Task: estimate the r²SCAN+rVV10 result for demicheleite-(Br) (BiSBr).
Answer: binding energy of chains 327 meV/Å

Task: estimate the r²SCAN+rVV10 result for WOCl4 in I4.
Answer: binding energy of chains 134 meV/Å

Task: estimate the r²SCAN+rVV10 result for orthorhombic SiH2 in Pnma.
Answer: binding energy of chains 69 meV/Å

Q: What does r²SCAN+rVV10 give for orthorhombic CrO3 in Ama2?
A: The binding energy of chains is 137 meV/Å.

Q: What does rev-vdW-DF2 give for orthorhombic GeCl2 in Pnma?
A: The binding energy of chains is 173 meV/Å.

Task: estimate the r²SCAN+D4 result for monoclinic AsSI in P21/c.
Answer: binding energy of chains 187 meV/Å

Task: estimate the r²SCAN+rVV10 result for orthorhombic Tl2NiSe2 in Pbam.
Answer: binding energy of chains 549 meV/Å

Q: What does r²SCAN+rVV10 give for orthorhombic MoO2Cl2·H2O in Pmn21?
A: The binding energy of chains is 204 meV/Å and the binding energy of chains without the dispersion term is 114 meV/Å.

Q: What does r²SCAN+D4 give for Si4OCl4 in Amm2?
A: The binding energy of chains is 95 meV/Å.